Simulation summary

Crystal & Symmetry & Functional & Result \\
\hline
NiCrSe$_4$ & P2/m & r²SCAN+rVV10 & out-of-plane distance between a layer's outermost nuclei 2.92 angstrom; interlayer distance in the bulk crystal 5.29 angstrom; shortest interlayer contact 3.30 angstrom \\
InSnO$_2$F & P4mm & r²SCAN+rVV10 & out-of-plane distance between a layer's outermost nuclei 4.01 angstrom; single-layer strain on separation from the parent crystal -2.6 %; interlayer distance in the bulk crystal 4.83 angstrom; shortest interlayer contact 2.79 angstrom \\
thallium(I) sulfide & P31m & r²SCAN+rVV10 & out-of-plane distance between a layer's outermost nuclei 3.47 angstrom; single-layer strain on separation from the parent crystal -1.8 %; interlayer distance in the bulk crystal 6.08 angstrom; shortest interlayer contact 3.62 angstrom \\
Ba$_2$Sc$_2$P$_2$O & I4/mmm & r²SCAN+rVV10 & out-of-plane distance between a layer's outermost nuclei 6.22 angstrom; single-layer strain on separation from the parent crystal 0.0 %; interlayer distance in the bulk crystal 10.49 angstrom; shortest interlayer contact 5.07 angstrom \\
C$_4$H$_5$LiO$_2$ & C2/c & r²SCAN+rVV10 & out-of-plane distance between a layer's outermost nuclei 10.02 angstrom; interlayer distance in the bulk crystal 10.18 angstrom; shortest interlayer contact 2.49 angstrom \\
Au$_2$ReCl$_8$ & P$\bar{1}$ & r²SCAN+rVV10 & out-of-plane distance between a layer's outermost nuclei 3.20 angstrom; interlayer distance in the bulk crystal 4.73 angstrom; shortest interlayer contact 3.23 angstrom \\
Ca$_2$(O$_2$)Br$_2$ & C2/m & r²SCAN+rVV10 & out-of-plane distance between a layer's outermost nuclei 6.08 angstrom; interlayer distance in the bulk crystal 9.20 angstrom; shortest interlayer contact 3.88 angstrom \\
Ti$_3$TaSe$_8$ & R$\bar{3}$m & r²SCAN+rVV10 & out-of-plane distance between a layer's outermost nuclei 3.12 angstrom; single-layer strain on separation from the parent crystal 0.0 %; interlayer distance in the bulk crystal 6.31 angstrom; shortest interlayer contact 3.78 angstrom \\